Computed values

compound & case & method & remark & incident He ion energy E$_i$ at which T$_{max}$ reaches the recoil threshold [eV] & incident Ne ion energy E$_i$ at which T$_{max}$ reaches the recoil threshold [eV] & incident Ar ion energy E$_i$ at which T$_{max}$ reaches the recoil threshold [eV] & incident Kr ion energy E$_i$ at which T$_{max}$ reaches the recoil threshold [eV] & incident Xe ion energy E$_i$ at which T$_{max}$ reaches the recoil threshold [eV] & electron energy at which the maximum energy transfer T$_{max}$ equals the threshold recoil energy [keV] \\
\hline
F/Al(110) at a coverage of 2.2 atoms/nm² & recoil ejection of F from the surface, kick along the outward normal to the F atom, which has 1 F-Al bond to the surface and is outermost, 0.90 nm² cell at 0 K & r2SCAN molecular dynamics & this method missed its lab check on differences between elements' cohesive energies; from the kinematics of one elastic head-on hit from behind, so not a sputtering threshold & 11.6 & 6.65 & 7.61 & 11.0 & 15.0 & 54.6 \\